* indium gallium antimonide (In2GaSb3) (I-4m2, tetragonal), silicon-on-gallium substitution, 1 of 5 replaced: PBE unit-cell parameter a 4.589 angstrom, cell parameter along the c axis 19.62 angstrom, average nearest-neighbor distance at the 4-coordinate dopant site 2.682 angstrom, relative variation of the volume per atom 0.190 %